Simulation summary

the study of a defect (r²SCAN, along one configuration coordinate) predicts that Pt on Ag's site in Ag2CdSiS4 (Pmn21) has a full width at half height of the defect luminescence band at room temperature of 0.40 eV and a Huang–Rhys parameter S of the defect center of 26.9.